Computed values

[r2SCAN] gallium(III) arsenide, antisite arsenic on the gallium sublattice complexed with antisite gallium on the arsenic sublattice, charge 0 (remark: such values missed their lab check; one k-point can split like atoms by about 0.3 eV): initial-state As 3d binding-energy shift from the perfect crystal (one atom 1.2 Å from the defect's centre) = 1.54 eV, initial-state As 3d binding-energy shift from the perfect crystal (mean over 3 atoms 3.2 Å from the defect's centre) = 0.64 eV, initial-state As 3d binding-energy shift from the perfect crystal (mean over 3 atoms 5.0 Å from the defect's centre) = -0.16 eV
[r2SCAN] CuAu-I ordered InGaAs2 in P-4m2, Te on As's site next to a vacancy of In, In and Ga in alternate (001) planes (the real alloy is mostly random), charge -2 (remark: such values missed their lab check; one k-point can split like atoms by about 0.3 eV): initial-state As 3d binding-energy shift from the perfect crystal (one atom 2.8 Å from the defect's centre) = -0.92 eV, initial-state As 3d binding-energy shift from the perfect crystal (mean over 2 atoms 2.9 Å from the defect's centre) = -0.90 eV, initial-state As 3d binding-energy shift from the perfect crystal (mean over 2 atoms 4.3 Å from the defect's centre) = -0.37 eV
[r2SCAN] zinc-blende boron monoarsenide, antisite arsenic on the boron sublattice complexed with a boron vacancy, charge -1 (remark: such values missed their lab check; one k-point can split like atoms by about 0.3 eV): initial-state As 3d binding-energy shift from the perfect crystal (one atom 1.2 Å from the defect's centre) = -0.84 eV, initial-state As 3d binding-energy shift from the perfect crystal (one atom 1.6 Å from the defect's centre) = 0.47 eV, initial-state As 3d binding-energy shift from the perfect crystal (mean over 2 atoms 2.6 Å from the defect's centre) = -1.73 eV, initial-state As 3d binding-energy shift from the perfect crystal (mean over 2 atoms 2.9 Å from the defect's centre) = 0.29 eV, initial-state As 3d binding-energy shift from the perfect crystal (one atom 3.5 Å from the defect's centre) = -1.12 eV, initial-state As 3d binding-energy shift from the perfect crystal (one atom 3.9 Å from the defect's centre) = 0.21 eV